{"compound": "fluorite calcium fluoride", "system": "complex of substitutional O on the F site and H at an interstitial site, lowest-energy configuration for each charge state", "method": "r²SCAN", "remark": "not checked against measurements", "transition level above valence band (+1/0) [eV]": 0.93, "pressure coefficient of the transition level's height above the valence band (+1/0) [meV/GPa]": -19, "pressure coefficient of the transition level's depth below the conduction band (+1/0) [meV/GPa]": 87}
{"compound": "Cu2O(100) with 5.6 bridging OH per nm² (a model of copper's native oxide)", "system": "H2 adsorbed on a full inhibitor layer of 3-hexyne (bound by hexyne + H* → C6H11*; 2.8 per nm²), 1.43 nm² cell", "method": "r2SCAN+rVV10", "change in the cell's dipole moment on adsorption (positive if its positive end points outward) [e Å]": -0.01, "zero-point correction to the adsorption energy [eV]": 0.06, "harmonic entropy of adsorption (250 °C, 1 bar) [J/(mol K)]": -74}
{"compound": "cubic copper", "space_group": "Fm-3m", "system": "compressed along the [111] axis, cell otherwise free to relax", "method": "r²SCAN", "remark": "past the first instability in r2SCAN", "transverse strain (along [1-10], at 14% compressive strain) [%]": 7.0, "transverse strain (along [1-10], at 16% compressive strain) [%]": 8.9, "transverse strain (along [1-10], at 18% compressive strain) [%]": 11.0, "transverse strain (along [1-10], at 20% compressive strain) [%]": 13.4}
{"compound": "a-Si3N4 with 4.3 NH2/nm² and 4.3 NH/nm²", "system": "reaction N-H* + WOCl4 → N-WOCl3* + HCl, 1.16 nm² periodic slab model", "method": "HSE06-D3(BJ)//r2SCAN+rVV10", "remark": "r2SCAN+rVV10 missed its lab check on barriers; includes a surface proton's move; its edge-sharing tetrahedra may be unusually reactive; one patch of a glass that a learned potential made; the saddle may be that of another motion; the slab has a lower form", "activation barrier (from the adsorbed state) [eV]": 1.35}
{"compound": "HF-adsorbed fluorinated β-Ga2O3(010) (5.8 HF nm⁻², rearranged termination with terminal and bridging F)", "system": "reaction HF(g) → HF(surface, split or whole), in-plane supercell area: 1.37 nm2", "method": "HSE06//r2SCAN+rVV10", "remark": "not checked against measurements; a rebuilt layer, which a real surface needn't reach", "mean reaction energy (from zero up to this coverage) [eV]": -0.90, "mean reaction energy (from 4.4 per nm² up to this coverage) [eV]": -1.00}
{"compound": "gaseous GaH3(CO)", "system": "name: carbonyltrihydridogallium", "method": "ωB97X-D3(BJ)", "Hirshfeld charge on the Ga atom [e]": 0.24, "Hirshfeld charge on each H atom [e]": -0.14, "Hirshfeld charge on the carbonyl ligand [e]": 0.16}
{"compound": "AlMe2Cl adsorbed on hydroxylated rutile SnO2(110), with 4.7 terminal OH and 4.7 bridging OH per nm²", "system": "undissociated, 0.78 molecules/nm²", "method": "RPBE-D3//r2SCAN+rVV10", "remark": "not checked against measurements; depends on the slab's thickness; counts from the monomer, though the vapour can be largely dimers; at best metastable, as a reacted form is lower in r2SCAN+rVV10; a bond of the surface opens", "adsorption energy (negative if bound) [eV]": -1.48}
{"compound": "AlF3 (amorphous)", "system": "reaction Al(C2H5)2* + F* → Al vacancy + AlF(C2H5)2(g) at a top Al atom (originally bonded to 5 F), in-plane supercell area: 1.39 nm2", "method": "ωB97M-V//r2SCAN+rVV10", "remark": "not checked against measurements; a state may be metastable; one site of one small amorphous model", "desorption energy of the etch product [eV]": 3.07}
{"compound": "the gas-phase dissociation SiF(NH2)2⁻ → Si(NH2)2 + F⁻", "method": "ωB97M-V//ωB97X-D3(BJ)", "remark": "not checked against measurements", "dissociation energy at 0 K [eV]": 2.29}
{"compound": "gaseous BMeCl⁺", "system": "singlet, cation of: chloro(methyl)boron", "method": "ωB97X-D3(BJ)", "Hirshfeld charge on the B atom [e]": 0.47, "Hirshfeld charge on the methyl ligand [e]": 0.25, "Hirshfeld charge on the Cl atom [e]": 0.28}
{"compound": "dissociation step *SiHN(CH3)2 → *N(CH3)2 + *SiH on the (321) facet of Mo", "method": "optB88-vdW//rev-vdW-DF2", "remark": "not checked against measurements", "reaction energy (each species adsorbed separately) [eV]": -0.77}
{"compound": "Mo(cyclo[CCHCHCHCH]) adsorbed on Si-terminated hexagonal MoSi2(10-11)", "method": "r2SCAN+rVV10//rev-vdW-DF2", "remark": "the same calculation in rev-vdW-DF2 missed its lab check", "formation energy (against Mo(s), CH4(g) and H2(g)) [eV]": 5.17}
{"compound": "Si(110) surface with each topmost Si atom bonded to one H atom", "system": "etch step (*Si)(*SiH)2SiF + HCl(g) → (*SiH)2SiClF + *SiH (HCl breaking the Si-Si back bond), lateral cell size: 1.25 nm²", "method": "transition-state theory on HSE06-D3(BJ)//r2SCAN+rVV10", "remark": "r2SCAN+rVV10 missed its lab check on barriers", "log10 of the rate of crossing the barrier in s⁻¹ (from the gas at 1 Torr, per free site, 25 °C)": -28.6, "log10 of the rate of crossing the barrier in s⁻¹ (from the gas at 1 Torr, per free site, 250 °C)": -15.1, "log10 of the rate of crossing the barrier in s⁻¹ (from the gas at 1 Torr, per free site, 600 °C)": -7.7, "log10 of the rate constant of crossing the barrier in s⁻¹ (from the adsorbed state, 25 °C)": -23.2, "log10 of the rate constant of crossing the barrier in s⁻¹ (from the adsorbed state, 250 °C)": -8.2}
{"compound": "Cu interstitial in a-Zn2SiO4", "system": "for q = +2, averaged over cells with only the lowest-energy site of each counted", "method": "r²SCAN", "remark": "a learned potential made the glass", "Bader charge of Cu [e]": 1.15, "net spin moment [μB]": 1}
{"compound": "(0001)-oriented wurtzite GaN between short-circuited silicon-terminated NiSi2(111) electrodes", "system": "8-cation-plane slab, NiSi2 of the fluorite type strained in plane to fit the ferroelectric, abrupt interfaces, no domain walls", "method": "PBEsol on r2SCAN+rVV10 geometries", "remark": "the same calculation in r2SCAN+rVV10 missed its lab check; carriers spilled into the film in r2SCAN+rVV10, so barriers and fields reflect a pinned band edge, not the interface; includes any change in the interface's bonding", "change in the electron barrier on polarization switching (pointing away from the electrode minus toward it) [eV]": -0.98}
{"compound": "Ge(100)-(2×1), with one OH and one H on each dimer, and every OH on the same side of the row", "system": "surface O atom (bonded to Ge, and to Si of the adsorbate; level with the adsorbate-free surface's top heavy atom) beside the adsorbed product of the step O-H* + SiH3(NiPr2) → O-SiH3* + HNiPr2, coverage 0.78 per nm²", "method": "PBEsol ΔSCF on r2SCAN+rVV10 geometries", "remark": "its lab check passed, but had no case like this; the product may have lower forms", "core-level O 1s binding energy (from the vacuum level of the adsorbate-free surface, calibrated to one measured line) [eV]": 535.60}
{"compound": "cyclo-C(CH2CH3)CH2CH2CH2CH2_ads at the Rh(211) surface", "method": "r2SCAN+rVV10//rev-vdW-DF2", "remark": "the same calculation in rev-vdW-DF2 missed its lab check; the slab's lower magnetic state isn't used", "formation energy (against CH4(g) and H2(g)) [eV]": 4.34}
{"compound": "tetragonal copper dialuminide", "space_group": "I4/mcm", "system": "Br bound to the Al vacancy, Br with 6 Al and 4 Cu neighbors", "method": "r²SCAN", "remark": "not checked against measurements; the small cell strains the interstitial, raising its energy", "binding energy of interstitial Br to the vacancy (positive if they attract, without zero-point energy) [eV]": 2.02, "binding energy of interstitial Br to the vacancy (positive if they attract, with zero-point energy) [eV]": 2.03}
{"compound": "bare ruthenium(0001)", "system": "dicarbonyl(cyclopentadienyl)(ethyl)ruthenium adsorbed on a full inhibitor layer of acetylacetone (enol) (bound by Hacac → C5H7O2* + ½ H2; 2.5 per nm²), less one molecule per cell,, 1.57 nm² periodic slab model", "method": "r2SCAN+rVV10", "remark": "it binds more strongly between the inhibitors", "shortest distance from the molecule's H to the surface's Ru [Å]": 2.79, "height of the precursor's Ru above the undisturbed layer's top heavy atom [Å]": 2.6, "net Bader charge of the adsorbed molecule [e]": -0.02}
{"compound": "gaseous Hf(SH)⁺", "system": "singlet, cation of: (sulfanyl)hafnium", "method": "B2GP-PLYP-D3(BJ)//ωB97X-D3(BJ)", "electronic energy of the triplet relative to the singlet [eV]": 0.25}
{"compound": "Zr2Au2In", "space_group": "P4/mbm", "system": "r2SCAN structure", "method": "r²SCAN", "mean Fermi velocity [×10⁵ m/s]": 4.56}
{"compound": "low-density a-InGaZnO4 (ρ = 5.53 g/cm³)", "system": "Zn atom (bonded to 4 O at 1.94 to 2.04 Å) (the 2nd highest in coupling of 3 such), defect-free, melt-quenched sample 1", "method": "LAK on r2SCAN geometries", "remark": "such values missed their lab check; a learned potential made the glass", "quadrupole coupling C_Q of ⁶⁷Zn [MHz]": 12.8}
{"compound": "4H-SiC (P63mc) with In on 6.25% of the C sites (3.0×10²¹ cm⁻³)", "system": "periodic array of neutral dopants, site beside 4 Si (hexagonal), at the undoped r2SCAN lattice, site symmetry 3m, no spin-orbit coupling", "method": "r²SCAN", "remark": "not checked against measurements; another form is close in energy, and other methods may prefer it; one dopant per cell can't show mixed charge states", "number of free carriers per dopant in the host's bands": 0.00}
{"compound": "gas-phase dissociative ionization e⁻ + Ta(NtBu)F → TaF + NtBu⁺ (rearranged) + 2 e⁻", "method": "ωB97M-V//ωB97X-D3(BJ)", "remark": "not checked against measurements; spin-contaminated", "thermochemical threshold energy at 0 K [eV]": 11.75}